Relaxed structures from a DFT study of these cases, among others:
- the reaction 1/2 F2(g) → F(surface) on initially bare RuAl(110), after adsorbing 1.0 F per nm²
- the reaction F(g) → F(surface) on initially bare RuAl(110), after adsorbing 1.0 F per nm²
- the reaction HF(g) → F(surface) + 1/2 H2(g) on initially bare RuAl(110), after adsorbing 1.0 F per nm²
- the removal of one surface atom as Ru(g) on initially bare RuAl(110), after adsorbing 1.0 F per nm²
- the removal of one surface atom as Ru(g) on bare RuAl(110)
- the reaction 1/2 F2(g) → F(surface) on initially bare RuAl(110), after adsorbing 4.0 F per nm²
- the reaction F(g) → F(surface) on initially bare RuAl(110), after adsorbing 4.0 F per nm²
- the reaction HF(g) → F(surface) + 1/2 H2(g) on initially bare RuAl(110), after adsorbing 4.0 F per nm²

They can include metastable forms and reference structures, such as a clean host or a free molecule. Learned potentials proposed many of the starting structures, and made any amorphous part.

The surface at one coverage (Al32FRu32, net moment 0.1 μB), relaxed in r2SCAN+rVV10 with the first 32 atoms held:
65
Lattice="11.9071 0 0 -5.9535 8.4196 0 0 0 26" pbc="T T F"
Al 1.488 0 2
Al 4.465 0 2
Al 7.442 0 2
Al 10.419 0 2
Ru 0 2.105 2
Ru 2.977 2.105 2
Ru 5.954 2.105 2
Ru 8.93 2.105 2
Al -1.488 4.21 2
Al 1.488 4.21 2
Al 4.465 4.21 2
Al 7.442 4.21 2
Ru -2.977 6.315 2
Ru 0 6.315 2
Ru 2.977 6.315 2
Ru 5.954 6.315 2
Ru 0 0 4.105
Ru 2.977 0 4.105
Ru 5.954 0 4.105
Ru 8.93 0 4.105
Al -1.488 2.105 4.105
Al 1.488 2.105 4.105
Al 4.465 2.105 4.105
Al 7.442 2.105 4.105
Ru -2.977 4.21 4.105
Ru 0 4.21 4.105
Ru 2.977 4.21 4.105
Ru 5.954 4.21 4.105
Al -4.465 6.315 4.105
Al -1.488 6.315 4.105
Al 1.488 6.315 4.105
Al 4.465 6.315 4.105
Al 1.489 0 6.189
Ru 0 2.1 6.192
Ru 2.977 2.1 6.194
Ru 5.969 2.099 6.228
Ru 8.915 2.097 6.228
Al -1.486 4.201 6.17
Al 1.489 4.201 6.188
Al 4.463 4.203 6.17
Al 7.441 4.218 6.193
Ru -2.978 6.317 6.191
Ru 0 6.308 6.184
Ru 2.977 6.307 6.185
Ru 5.956 6.318 6.19
Al -1.476 8.415 6.197
Al 1.489 8.403 6.177
Al 4.452 8.415 6.195
Al 1.49 6.226 8.248
Ru -0.001 0.01 8.286
Ru 2.978 0.009 8.288
Al 1.488 2.106 8.296
Al 4.475 2.092 8.276
Al 10.411 2.096 8.274
Al 7.443 2.323 8.342
Ru -0.029 4.191 8.282
Ru 3.006 4.189 8.283
Ru -2.918 4.292 8.277
Ru 5.894 4.29 8.278
Al -4.466 6.34 8.291
Al -1.446 6.373 8.271
Al 4.424 6.369 8.269
Ru 0.062 8.372 8.296
Ru 2.921 8.373 8.299
F 7.447 1.263 9.753

The surface at one coverage (Al32F4Ru32, net moment 1.4 μB), relaxed in r2SCAN+rVV10 with the first 32 atoms held:
68
Lattice="11.9071 0 0 -5.9535 8.4196 0 0 0 26" pbc="T T F"
Al 1.488 0 2
Al 4.465 0 2
Al 7.442 0 2
Al 10.419 0 2
Ru 0 2.105 2
Ru 2.977 2.105 2
Ru 5.954 2.105 2
Ru 8.93 2.105 2
Al -1.488 4.21 2
Al 1.488 4.21 2
Al 4.465 4.21 2
Al 7.442 4.21 2
Ru -2.977 6.315 2
Ru 0 6.315 2
Ru 2.977 6.315 2
Ru 5.954 6.315 2
Ru 0 0 4.105
Ru 2.977 0 4.105
Ru 5.954 0 4.105
Ru 8.93 0 4.105
Al -1.488 2.105 4.105
Al 1.488 2.105 4.105
Al 4.465 2.105 4.105
Al 7.442 2.105 4.105
Ru -2.977 4.21 4.105
Ru 0 4.21 4.105
Ru 2.977 4.21 4.105
Ru 5.954 4.21 4.105
Al -4.465 6.315 4.105
Al -1.488 6.315 4.105
Al 1.488 6.315 4.105
Al 4.465 6.315 4.105
Al -1.464 4.202 6.133
Al 1.488 0.025 6.152
Al 4.449 0.008 6.177
Al 10.406 0.003 6.179
Ru 0 2.099 6.188
Ru 2.977 2.134 6.216
Ru 8.924 2.117 6.222
Al 1.47 4.223 6.167
Al 4.467 4.212 6.197
Al 7.426 4.192 6.199
Ru -3.001 6.303 6.235
Ru -0.026 6.317 6.185
Ru 2.977 6.307 6.166
Al 1.504 8.412 6.196
Ru 5.955 2.112 6.289
Ru 5.986 6.313 6.271
Ru -2.804 4.218 8.226
Ru -3.07 8.335 8.244
Al 4.376 1.993 8.312
Al 7.525 1.985 8.328
Al 10.481 2.01 8.289
Al 1.459 2.065 8.272
Ru -0.026 4.213 8.283
Ru 2.861 4.261 8.263
Al 4.408 6.293 8.25
Al -1.474 6.357 8.349
Al 1.459 6.351 8.264
Ru 5.989 8.325 8.272
Ru -0.021 8.411 8.268
Ru 3.021 8.37 8.305
Ru 7.549 6.147 8.355
F 4.654 2.973 9.967
F 7.264 2.693 10.092
F 6.27 5.214 10.237
Al 6.017 3.655 10.803
F 5.889 3.465 12.416

The surface at one coverage (Al32F8Ru32, net moment 0.7 μB), relaxed in r2SCAN+rVV10 with the first 32 atoms held:
72
Lattice="11.9071 0 0 -5.9535 8.4196 0 0 0 26" pbc="T T F"
Al 1.488 0 2
Al 4.465 0 2
Al 7.442 0 2
Al 10.419 0 2
Ru 0 2.105 2
Ru 2.977 2.105 2
Ru 5.954 2.105 2
Ru 8.93 2.105 2
Al -1.488 4.21 2
Al 1.488 4.21 2
Al 4.465 4.21 2
Al 7.442 4.21 2
Ru -2.977 6.315 2
Ru 0 6.315 2
Ru 2.977 6.315 2
Ru 5.954 6.315 2
Ru 0 0 4.105
Ru 2.977 0 4.105
Ru 5.954 0 4.105
Ru 8.93 0 4.105
Al -1.488 2.105 4.105
Al 1.488 2.105 4.105
Al 4.465 2.105 4.105
Al 7.442 2.105 4.105
Ru -2.977 4.21 4.105
Ru 0 4.21 4.105
Ru 2.977 4.21 4.105
Ru 5.954 4.21 4.105
Al -4.465 6.315 4.105
Al -1.488 6.315 4.105
Al 1.488 6.315 4.105
Al 4.465 6.315 4.105
Al 1.486 0.013 6.219
Al 4.463 0.013 6.219
Al 7.44 0.013 6.219
Al 10.417 0.013 6.219
Al -1.488 4.189 6.156
Al 1.489 4.189 6.156
Al 4.466 4.189 6.156
Al 7.442 4.189 6.156
Ru -2.946 6.319 6.204
Ru 0.031 6.319 6.204
Ru 3.008 6.319 6.204
Ru 5.984 6.319 6.204
Ru -0.032 2.09 6.279
Ru 2.945 2.09 6.279
Ru 5.921 2.09 6.279
Ru 8.898 2.09 6.279
Ru -2.973 4.486 8.238
Ru 0.004 4.486 8.238
Ru 2.981 4.486 8.238
Ru 5.958 4.486 8.238
Al -1.566 2.369 8.284
Al 1.411 2.369 8.284
Al 4.388 2.369 8.284
Al 7.364 2.369 8.284
Ru -4.413 6.535 8.28
Ru -1.437 6.535 8.28
Ru 1.54 6.535 8.28
Ru 4.517 6.535 8.28
F 0.95 1.278 9.728
F 3.927 1.278 9.728
F 6.904 1.278 9.728
F 9.88 1.278 9.728
Al -5.31 7.94 10.032
Al -2.334 7.94 10.032
Al 0.643 7.94 10.032
Al 3.62 7.94 10.032
F -3.739 8.07 11.156
F -0.762 8.069 11.156
F 2.215 8.07 11.156
F 5.192 8.069 11.156

The surface at one coverage (Al32F12Ru32, net moment 0.1 μB), relaxed in r2SCAN+rVV10 with the first 32 atoms held:
76
Lattice="11.9071 0 0 -5.9535 8.4196 0 0 0 26" pbc="T T F"
Al 1.488 0 2
Al 4.465 0 2
Al 7.442 0 2
Al 10.419 0 2
Ru 0 2.105 2
Ru 2.977 2.105 2
Ru 5.954 2.105 2
Ru 8.93 2.105 2
Al -1.488 4.21 2
Al 1.488 4.21 2
Al 4.465 4.21 2
Al 7.442 4.21 2
Ru -2.977 6.315 2
Ru 0 6.315 2
Ru 2.977 6.315 2
Ru 5.954 6.315 2
Ru 0 0 4.105
Ru 2.977 0 4.105
Ru 5.954 0 4.105
Ru 8.93 0 4.105
Al -1.488 2.105 4.105
Al 1.488 2.105 4.105
Al 4.465 2.105 4.105
Al 7.442 2.105 4.105
Ru -2.977 4.21 4.105
Ru 0 4.21 4.105
Ru 2.977 4.21 4.105
Ru 5.954 4.21 4.105
Al -4.465 6.315 4.105
Al -1.488 6.315 4.105
Al 1.488 6.315 4.105
Al 4.465 6.315 4.105
Al 4.465 4.236 6.15
Al -4.457 8.384 6.12
Al -1.488 8.409 6.129
Al 1.48 8.384 6.12
Al 4.465 8.393 6.144
Al -1.488 4.209 6.213
Al 1.494 4.238 6.179
Al 7.436 4.238 6.179
Ru 0.008 2.136 6.292
Ru 8.923 2.136 6.292
Ru 2.972 2.152 6.292
Ru 5.958 2.152 6.292
Ru -2.971 6.285 6.25
Ru -0.006 6.285 6.25
Ru 2.994 6.29 6.276
Ru 5.936 6.29 6.276
Ru 0.043 0.142 8.19
Ru 8.887 0.142 8.19
Ru 2.975 0.193 8.22
Ru 5.956 0.193 8.22
Al -1.488 6.436 8.21
Al -4.44 6.381 8.283
Al 1.463 6.381 8.283
Ru -1.488 2.173 8.38
Ru 1.479 2.303 8.383
Ru 4.465 2.295 8.372
Ru 7.451 2.303 8.383
Al 4.465 6.216 8.441
F 4.465 4.477 8.913
F 1.425 5.091 9.394
F 7.506 5.092 9.395
F -1.488 6.247 10.063
Al -1.488 8.076 10.245
Al 1.555 0.35 10.342
Al 7.376 0.35 10.342
F 4.465 6.603 10.268
Al 10.419 0.007 10.366
F 10.419 1.759 10.583
F 1.572 2.052 10.638
F 7.358 2.052 10.638
F -5.827 8.3 11.345
F 2.85 8.3 11.345
F -2.914 8.269 11.373
F -0.063 8.269 11.373

The surface at one coverage (Al32F12Ru32, net moment 1.4 μB), relaxed in r2SCAN+rVV10 with the first 32 atoms held:
76
Lattice="11.9071 0 0 -5.9535 8.4196 0 0 0 26" pbc="T T F"
Al 1.488 0 2
Al 4.465 0 2
Al 7.442 0 2
Al 10.419 0 2
Ru 0 2.105 2
Ru 2.977 2.105 2
Ru 5.954 2.105 2
Ru 8.93 2.105 2
Al -1.488 4.21 2
Al 1.488 4.21 2
Al 4.465 4.21 2
Al 7.442 4.21 2
Ru -2.977 6.315 2
Ru 0 6.315 2
Ru 2.977 6.315 2
Ru 5.954 6.315 2
Ru 0 0 4.105
Ru 2.977 0 4.105
Ru 5.954 0 4.105
Ru 8.93 0 4.105
Al -1.488 2.105 4.105
Al 1.488 2.105 4.105
Al 4.465 2.105 4.105
Al 7.442 2.105 4.105
Ru -2.977 4.21 4.105
Ru 0 4.21 4.105
Ru 2.977 4.21 4.105
Ru 5.954 4.21 4.105
Al -4.465 6.315 4.105
Al -1.488 6.315 4.105
Al 1.488 6.315 4.105
Al 4.465 6.315 4.105
Al -1.468 4.193 6.124
Al 1.478 4.191 6.139
Al 4.45 4.174 6.117
Al 1.502 0.013 6.192
Al 4.476 0.016 6.21
Al 7.444 0.015 6.206
Al 10.39 0.013 6.2
Al 7.447 4.192 6.154
Ru -2.954 6.339 6.241
Ru 2.946 6.322 6.226
Ru 5.939 6.339 6.229
Ru 0.003 2.069 6.276
Ru 2.979 2.078 6.267
Ru 5.96 2.073 6.286
Ru 8.932 2.094 6.277
Ru 0.001 6.339 6.279
Ru 5.919 4.382 8.208
Ru -2.939 4.457 8.203
Ru -0.01 4.487 8.204
Ru 2.982 4.453 8.165
Al 4.476 2.325 8.289
Al 7.452 2.283 8.307
Al -1.478 2.36 8.264
Al 1.493 2.364 8.257
Ru -4.566 6.494 8.311
Ru 1.521 6.517 8.349
Ru 4.555 6.479 8.285
Ru -1.558 6.532 8.383
F 7.772 1.216 9.727
F 1.773 1.371 9.741
F 10.266 1.33 9.75
F 4.265 1.36 9.759
Al 7.335 4.529 10.236
F 2.515 7.304 10.157
F -2.192 7.454 10.287
Al 6.192 7.116 10.471
Al 9.111 0.38 10.733
Al 2.984 0.503 10.779
F 4.753 7.835 11.181
F 8.186 3.599 11.309
F -4.476 8.03 11.347
F 6.449 5.619 11.415
F 8.739 0.844 12.248
F 3.342 1.239 12.195

The surface at one coverage (Al32F16Ru32), relaxed in r2SCAN+rVV10 with the first 32 atoms held:
80
Lattice="11.9071 0 0 -5.9535 8.4196 0 0 0 26" pbc="T T F"
Al 1.488 0 2
Al 4.465 0 2
Al 7.442 0 2
Al 10.419 0 2
Ru 0 2.105 2
Ru 2.977 2.105 2
Ru 5.954 2.105 2
Ru 8.93 2.105 2
Al -1.488 4.21 2
Al 1.488 4.21 2
Al 4.465 4.21 2
Al 7.442 4.21 2
Ru -2.977 6.315 2
Ru 0 6.315 2
Ru 2.977 6.315 2
Ru 5.954 6.315 2
Ru 0 0 4.105
Ru 2.977 0 4.105
Ru 5.954 0 4.105
Ru 8.93 0 4.105
Al -1.488 2.105 4.105
Al 1.488 2.105 4.105
Al 4.465 2.105 4.105
Al 7.442 2.105 4.105
Ru -2.977 4.21 4.105
Ru 0 4.21 4.105
Ru 2.977 4.21 4.105
Ru 5.954 4.21 4.105
Al -4.465 6.315 4.105
Al -1.488 6.315 4.105
Al 1.488 6.315 4.105
Al 4.465 6.315 4.105
Al -1.48 4.185 6.141
Al 1.479 4.184 6.14
Al 4.474 4.184 6.14
Al 7.433 4.184 6.14
Al 1.487 0.001 6.192
Al 4.467 0.002 6.191
Al 7.441 0.001 6.194
Al 10.42 0.002 6.193
Ru 2.977 2.078 6.25
Ru 0.002 2.067 6.263
Ru 5.955 2.067 6.263
Ru 8.931 2.078 6.251
Ru -2.978 6.318 6.255
Ru 0 6.321 6.278
Ru 2.976 6.316 6.253
Ru 5.953 6.321 6.277
Ru -2.98 4.417 8.181
Ru 0.002 4.42 8.189
Ru 2.975 4.418 8.176
Ru 5.953 4.42 8.188
Al -1.484 2.299 8.258
Al 1.492 2.294 8.263
Al 4.468 2.3 8.258
Al 7.443 2.292 8.263
Ru -4.395 6.489 8.363
Ru -1.569 6.488 8.366
Ru 1.561 6.493 8.362
Ru 4.387 6.493 8.363
F 1.675 1.14 9.602
F 4.318 1.147 9.598
F 7.627 1.139 9.602
F 10.272 1.145 9.597
F -2.939 7.474 10.118
F 3.014 7.474 10.115
F 0.043 7.078 10.217
F 5.995 7.076 10.218
Al 3.006 0.674 10.86
Al 8.959 0.674 10.859
F 3.002 2.184 11.557
F 8.955 2.184 11.556
Al 0.035 7.616 11.831
Al 5.987 7.615 11.832
F 1.521 0.082 11.905
F 4.508 0.092 11.897
F 7.476 0.081 11.906
F 10.459 0.09 11.897
F 0.027 6.457 12.974
F 5.98 6.459 12.977

The surface at one coverage (Al32F24Ru32, net moment 2.4 μB), relaxed in r2SCAN+rVV10 with the first 32 atoms held:
88
Lattice="11.9071 0 0 -5.9535 8.4196 0 0 0 26" pbc="T T F"
Al 1.488 0 2
Al 4.465 0 2
Al 7.442 0 2
Al 10.419 0 2
Ru 0 2.105 2
Ru 2.977 2.105 2
Ru 5.954 2.105 2
Ru 8.93 2.105 2
Al -1.488 4.21 2
Al 1.488 4.21 2
Al 4.465 4.21 2
Al 7.442 4.21 2
Ru -2.977 6.315 2
Ru 0 6.315 2
Ru 2.977 6.315 2
Ru 5.954 6.315 2
Ru 0 0 4.105
Ru 2.977 0 4.105
Ru 5.954 0 4.105
Ru 8.93 0 4.105
Al -1.488 2.105 4.105
Al 1.488 2.105 4.105
Al 4.465 2.105 4.105
Al 7.442 2.105 4.105
Ru -2.977 4.21 4.105
Ru 0 4.21 4.105
Ru 2.977 4.21 4.105
Ru 5.954 4.21 4.105
Al -4.465 6.315 4.105
Al -1.488 6.315 4.105
Al 1.488 6.315 4.105
Al 4.465 6.315 4.105
Al 1.463 0 6.145
Al 10.369 0.035 6.213
Ru 0.004 2.115 6.206
Ru 5.972 2.103 6.186
Al -1.508 4.211 6.151
Al 1.544 4.217 6.2
Al 4.463 4.184 6.214
Al 7.389 4.236 6.214
Ru -2.969 6.318 6.215
Ru 3.006 6.312 6.224
Al -1.436 8.417 6.2
Al 1.486 8.397 6.208
Ru 2.997 2.061 6.296
Ru 8.862 2.147 6.279
Ru 0.007 6.276 6.305
Ru 5.869 6.353 6.276
Ru 10.234 2.036 8.226
Ru -0.12 3.901 8.232
Ru 7.227 6.216 8.219
Ru -3.127 8.101 8.22
Ru 0.062 0.348 8.263
Ru 1.623 2.202 8.262
Ru -2.923 4.555 8.269
Ru -1.375 6.432 8.302
Al 5.54 2.044 8.534
Al 2.384 6.204 8.579
F 4.561 0.897 9.427
F 1.1 5.354 9.397
F 2.103 7.773 9.422
F 4.996 3.45 9.51
F 6.939 1.747 9.633
F 3.619 5.64 9.786
F 6.173 5.651 9.935
F 9.387 1.448 10.052
F 2.319 2.509 10.199
F -1.271 6.881 10.38
F 8.642 4.103 10.522
F 5.546 8.216 10.497
Al 7.944 0.657 10.677
Al 4.889 4.768 10.753
F 2.963 0.289 11.293
F 0.537 8.33 11.328
Al -1.26 8.175 11.564
Al 3.054 2.103 11.722
F 3.724 3.821 11.684
F 6.224 3.986 11.754
F 3.086 8.086 11.753
Al 4.796 7.838 11.95
F 4.743 1.568 11.964
F 7.896 1.945 11.99
Al 7.908 3.677 11.971
F 4.813 6.107 12.002
F 2.052 2.202 13.006
F -1.324 7.45 13.034
F 11.284 0.131 13.304
F 8.476 4.329 13.342
